Simulation summary

- half-Heusler CaAuBi: r²SCAN+SOC D(E) averaged from about 0.2 eV below to about 0.2 eV above E_F 0.102 states/eV per atom
- MgNi5P2 (Immm): DFT (PBEsol) D(E) averaged from about 0.2 eV below to about 0.2 eV above E_F 0.589 states/eV per atom, Voigt–Reuss–Hill shear modulus 66.23 GPa, aggregate Young's modulus Y (VRH) 175.2 GPa, polycrystalline Poisson's ratio ν (Hill average) 0.323, polycrystalline longitudinal elastic wave velocity v_l 6.207 km/s, S-wave velocity of the polycrystalline material 3.175 km/s
- magnesium rhodium aluminum silicide (Mg3RhAl3Si2) (P-62m): DFT (PBEsol) (remark: doubtful) D(E) averaged from about 0.2 eV below to about 0.2 eV above E_F 0.387 states/eV per atom
- IrAu2Zn5 (I4/mmm): HSE06 hybrid DFT D(E) averaged from about 0.2 eV below to about 0.2 eV above E_F 0.213 states/eV per atom
- titanium rhodium silicide (TiRh2Si) (I4/mmm): DFT (PBEsol) D(E) averaged from about 0.2 eV below to about 0.2 eV above E_F 0.482 states/eV per atom, avg. Fermi velocity v_F 2.803 10⁵ m/s, Voigt–Reuss–Hill shear modulus 62.80 GPa, aggregate Young's modulus Y (VRH) 173.3 GPa, stiffness matrix element C11 284.5 GPa, stiffness matrix element C12 256.8 GPa
- rhodium palladium arsenide (RhPdAs) (P4/nmm), (100) slab, t_film = 7.7 Å: r²SCAN+D3(BJ)-ATM D(E) averaged from about 0.2 eV below to about 0.2 eV above E_F 0.492 states/eV per atom
- Fe-Pd compound Fe3Pd5 (P4/mmm), (110) slab, t_film = 3.8 Å: PBEsol+SOC D(E) averaged from about 0.2 eV below to about 0.2 eV above E_F 1.046 states/eV per atom, maximum local spin moment 3.170 Bohr magnetons, maximum magnitude of the site-projected orbital moment 0.054 Bohr magnetons
- scandium iron carbide (ScFeC2) (P4/nmm), (100) slab, t_film = 5.0 Å: r²SCAN+rVV10 D(E) averaged from about 0.2 eV below to about 0.2 eV above E_F 0.410 states/eV per atom, spin polarization near the Fermi level -17.88 %, maximum local spin moment 2.876 Bohr magnetons
- Mn-Zn-Ga compound Mn5ZnGa2 (I4/mmm), (100) slab, t_film = 5.6 Å: HSE06 hybrid DFT D(E) averaged from about 0.2 eV below to about 0.2 eV above E_F 0.347 states/eV per atom, spin polarization near the Fermi level -3.96 %, maximum local spin moment 3.991 Bohr magnetons
- manganese cobalt silicide (Mn2Co3Si) (Cmmm), (010) slab, t_film = 17.9 Å: HSE06 hybrid DFT D(E) averaged from about 0.2 eV below to about 0.2 eV above E_F 0.323 states/eV per atom, spin polarization near the Fermi level -2.12 %, maximum local spin moment 3.957 Bohr magnetons
- ordered Ta0.5Nb1.5C (100) (Pmn2_1), t_film = 9.2 Å: r2SCAN meta-GGA D(E) averaged from about 0.2 eV below to about 0.2 eV above E_F 0.520 states/eV per atom
- TaAsTe (001) (Immm), t_film = 6.4 Å: MS0 (remark: doubtful) D(E) averaged from about 0.2 eV below to about 0.2 eV above E_F 0.564 states/eV per atom
- ordered HfAs0.5P0.5 (10-10) (R-3m), t_film = 4.3 Å: r2SCAN meta-GGA D(E) averaged from about 0.2 eV below to about 0.2 eV above E_F 0.557 states/eV per atom
- Y-Pt-Pd-In compound YPtPdIn, (110)-oriented slab, roughly 12 angstroms thick: r2SCAN meta-GGA D(E) averaged from about 0.2 eV below to about 0.2 eV above E_F 0.500 states/eV per atom
- Ti-Pd-In compound TiPdIn (P-62m), (10-10) slab, t_film = 11.0 Å: HSE06 hybrid DFT D(E) averaged from about 0.2 eV below to about 0.2 eV above E_F 0.254 states/eV per atom, spin polarization near the Fermi level 6.60 %, maximum local spin moment 0.987 Bohr magnetons
- Nb-Mn-Co-Ga compound NbMnCoGa (F-43m): DFT-LDA D(E) averaged from about 0.2 eV below to about 0.2 eV above E_F 0.311 states/eV per atom, avg. Fermi velocity v_F 1.787 10⁵ m/s
- WPt5 (R32), (10-10) surface, 8.3 Å film: DFT (PBEsol) D(E) averaged from about 0.2 eV below to about 0.2 eV above E_F 0.856 states/eV per atom
- Co-Cu-Al compound CoCuAl3 (R3m), (11-20) slab, t_film = 5.5 Å: DFT (PBEsol) D(E) averaged from about 0.2 eV below to about 0.2 eV above E_F 0.716 states/eV per atom, spin polarization near the Fermi level -39.57 %, maximum local spin moment 1.488 Bohr magnetons
- barium tantalum selenide (BaTaSe3) (P6_3/mmc): r2SCAN meta-GGA D(E) averaged from about 0.2 eV below to about 0.2 eV above E_F 0.330 states/eV per atom
- magnesium iron germanide (MgFe6Ge4) (R-3m), (0001) slab, t_film = 19.5 Å: r2SCAN meta-GGA D(E) averaged from about 0.2 eV below to about 0.2 eV above E_F 0.413 states/eV per atom, spin polarization near the Fermi level -11.00 %, maximum local spin moment 2.815 Bohr magnetons
- nickel tin arsenide (Ni8SnAs2) (P-1), (001) slab, t_film = 18.0 Å: r2SCAN meta-GGA D(E) averaged from about 0.2 eV below to about 0.2 eV above E_F 0.693 states/eV per atom
- Pt-Ag compound Pt5Ag (Cmmm), (100) slab, t_film = 7.9 Å: r2SCAN meta-GGA D(E) averaged from about 0.2 eV below to about 0.2 eV above E_F 1.255 states/eV per atom
- Pd-Ag compound Pd5Ag4 (I4/mmm): DFT (PBEsol) D(E) averaged from about 0.2 eV below to about 0.2 eV above E_F 0.540 states/eV per atom, Voigt–Reuss–Hill shear modulus 53.18 GPa, aggregate Young's modulus Y (VRH) 143.8 GPa, stiffness matrix element C11 249.8 GPa, stiffness matrix element C12 95.23 GPa, stiffness matrix element C13 142.7 GPa
- Rh-Pt-Ni-Al compound RhPt2Ni2Al5 (P4/mmm): r²SCAN+rVV10 D(E) averaged from about 0.2 eV below to about 0.2 eV above E_F 0.350 states/eV per atom
- Y-Sc-Cu-Ga compound YScCu2Ga2 (P-3m1): r2SCAN meta-GGA D(E) averaged from about 0.2 eV below to about 0.2 eV above E_F 0.384 states/eV per atom
- Y-Zn-Sn compound Y2ZnSn (P2_1/m): BEEF-vdW D(E) averaged from about 0.2 eV below to about 0.2 eV above E_F 1.055 states/eV per atom
- Zr-Mo-Au compound Zr2MoAu (P4/mmm), (110) slab, t_film = 4.8 Å: r2SCAN meta-GGA (remark: doubtful) D(E) averaged from about 0.2 eV below to about 0.2 eV above E_F 0.775 states/eV per atom
- Ta-W compound Ta5W3 (P4/mmm), (110) slab, t_film = 4.6 Å: HSE06 hybrid DFT (remark: doubtful) D(E) averaged from about 0.2 eV below to about 0.2 eV above E_F 0.523 states/eV per atom
- calcium ruthenium phosphide (CaRuP), (100)-oriented slab, approximately 12 Å thick, indexed in the ordered unit cell, with Mg on the outermost Ca sites: DFT (PBEsol) D(E) averaged from about 0.2 eV below to about 0.2 eV above E_F 0.675 states/eV per atom
- lithium uranium nitride (Li2UN2) (P-3m1): DFT (PBEsol) D(E) averaged from about 0.2 eV below to about 0.2 eV above E_F 0.756 states/eV per atom, spin polarization near the Fermi level 44.27 %, maximum local spin moment 1.257 Bohr magnetons
- MgZr (P4/nmm), (001) surface, 9.5 Å film: DFT (PBEsol) D(E) averaged from about 0.2 eV below to about 0.2 eV above E_F 1.395 states/eV per atom
- ScCu2Al (Fm-3m), (110) surface, 4.3 Å film: rVV10 D(E) averaged from about 0.2 eV below to about 0.2 eV above E_F 0.534 states/eV per atom